DFT results

We ran r2SCAN+D3(BJ)-ATM on Nb$_2$Br$_7$Cl (space group Cm) and found that its formation energy referenced to the C2/m phases of NbCl$_4$ and NbBr$_4$ is 5.956 meV atom⁻¹.